Compound	Symmetry	Theory	Absorption of a small sphere in water (400 to 700 nm) [μm²/μm³]	Absorption of a small sphere in water (700 to 1350 nm) [μm²/μm³]
Y2ScPdGa3Ge2	No. 38	r²SCAN	11	4.5